In2SSe bilayer of GaSe-type layers in AbbA CbbC stacking, the lower layer S-In-In-Se and the upper Se-In-In-S from the bottom, sites lettered from the bottom, anions in capitals by rev-vdW-DF2 (remark: not checked against measurements) -> interlayer shear mode of rigid layers 13.8 cm-1, interlayer breathing mode of rigid layers 23.2 cm-1